Computed values

crystal & symmetry & case & functional & volume [Å³ per atom] \\
\hline
wolframite-type ScTaO4 & - & ε_[010] = -3%, uniaxial & PBEsol & 11.4 \\
Al3InSb2Bi2 & Fmm2 & - & PBEsol & 31.8 \\
tetragonal As1 K2 Mg2 Sb1 & P4mm, no. 99 & - & N12 & 28.6 \\
trigonal cobalt nickel indium antimonide CoNi2InSb & P3m1, no. 156 & - & r²SCAN+rVV10 & 15.2 \\
rhombohedral Al4 As4 Cd1 Te1 & R3m, no. 160 & - & LDA & 24.2 \\
tetragonal Zr-Pd-Ga compound Zr2PdGa & P4/mmm, no. 123 & - & LDA & 17.3 \\
orthorhombic Ta-Nb-W-Mo compound Ta2NbWMo2 & Cmmm, no. 65 & - & r²SCAN+SOC & 16.7 \\
tetragonal ordered In0.8Al0.2Sb & I-4, no. 82 & - & PBEsol & 33.4 \\